Simulation summary

We ran PBEsol, with HSE06's band energies on tetragonal BeAl₂SiN₄ [I4̄2m] (carriers: electrons) and found that its electron mobility from full matrix elements, along the best axis is 940 cm²/(V s), its electron mobility in the basal plane, where the crystal is tetragonal, trigonal or hexagonal is 940 cm²/(V s), its electron mobility along c, where the crystal is tetragonal, trigonal or hexagonal is 630 cm²/(V s), its weighted electron mobility, the mobility times the density-of-states mass to the power 3/2 is 190 cm²/(V s), its momentum relaxation time of electrons is 180 fs and its size of the Seebeck coefficient with 10¹⁸ electrons per cm³, by that model is 320 μV/K.